Computed values

According to r²SCAN, Ni80Ta9Al5P6 glass (at.%) (remark: a learned potential made the glass; some cells are partly ordered; this method failed its lab check) has a lattice thermal conductivity κL at 300 K of 0.78 W/(m K).

At the r²SCAN level, amorphous Co81B14W5 (remark: a learned potential made the glass; this method failed its lab check) shows a lattice thermal conductivity κL at 300 K of 0.86 W/(m K).

According to r²SCAN, Co67Fe5Si12B16 glass (at.%) (remark: a learned potential made the glass; this method failed its lab check) has a lattice thermal conductivity κL at 300 K of 0.90 W/(m K).

At the r²SCAN level, amorphous Co50Fe36B14 (remark: a learned potential made the glass; this method failed its lab check) shows a lattice thermal conductivity κL at 300 K of 0.98 W/(m K).

At the r²SCAN level, Co51Fe29B20 glass (at.%) (remark: a learned potential made the glass; this method failed its lab check) shows a lattice thermal conductivity κL at 300 K of 0.91 W/(m K).

According to r²SCAN, Co72B28 glass (at.%) (remark: a learned potential made the glass; this method failed its lab check) has a lattice thermal conductivity κL at 300 K of 0.89 W/(m K).

According to r²SCAN, Co75Fe11B14 glass (at.%) (remark: a learned potential made the glass; this method failed its lab check) has a lattice thermal conductivity κL at 300 K of 0.96 W/(m K).

At the r²SCAN level, Zr66.7Fe33.3 glass (at.%) (remark: a learned potential made the glass; this method failed its lab check) shows a lattice thermal conductivity κL at 300 K of 0.63 W/(m K).

At the r²SCAN level, Co84Nb16 glass (at.%) (remark: a learned potential made the glass; some cells are partly ordered; this method failed its lab check) shows a lattice thermal conductivity κL at 300 K of 0.93 W/(m K).

At the r²SCAN level, Fe71B23C6 glass (at.%) (remark: a learned potential made the glass; this method failed its lab check) shows a lattice thermal conductivity κL at 300 K of 0.90 W/(m K).

According to r²SCAN, Mg54Ti21Fe18Ni7 glass (at.%) (remark: a learned potential made the glass; the alloy has partly unmixed; this method failed its lab check) has a lattice thermal conductivity κL at 300 K of 0.71 W/(m K).

According to r²SCAN, Fe60Co24B16 glass (at.%) (remark: a learned potential made the glass; some cells are partly ordered; this method failed its lab check) has a lattice thermal conductivity κL at 300 K of 0.91 W/(m K).

According to r²SCAN, Fe69B31 glass (at.%) (remark: a learned potential made the glass; this method failed its lab check) has a lattice thermal conductivity κL at 300 K of 0.88 W/(m K).

According to r²SCAN, amorphous Co71P17Nb12 (remark: a learned potential made the glass; this method failed its lab check) has a lattice thermal conductivity κL at 300 K of 0.81 W/(m K).

According to r²SCAN, Fe70W6B24 glass (at.%) (remark: a learned potential made the glass; this method failed its lab check) has a lattice thermal conductivity κL at 300 K of 0.83 W/(m K).

At the r²SCAN level, Mo52Zr36Co12 glass (at.%) (remark: a learned potential made the glass; this method failed its lab check) shows a lattice thermal conductivity κL at 300 K of 0.67 W/(m K).